First-principles data

formula & symmetry & case & functional & remark & dipolar ⁹³Nb hyperfine coupling T (A∥ = A$_{iso}$ + 2T) [MHz] \\
\hline
m-ZrO$_2$ & - & substitutional Nb on the Zr site complexed with substitutional Si on the Zr site, charge 0, spin 1/2, about C1 symmetry, nucleus: Nb with 7 O at 2.00 to 2.51 Å, part of the defect and with the most spin & PBEsol on HSE06 geometries & transition-metal guests' couplings missed their lab check; the orbital term is left out, and may be large & 83.1 \\
monoclinic HfO$_2$ & P2$_1$/c & substitutional Nb on the Hf site complexed with a missing O atom, charge +2, spin 1/2, on the O site with 3 Hf at a mean 2.08 Å, about C1 symmetry, nucleus: Nb with 6 O at 1.92 to 2.24 Å, part of the defect and with the most spin & PBEsol on HSE06 geometries & transition-metal guests' couplings missed their lab check; the orbital term is left out, and may be large & 52.2 \\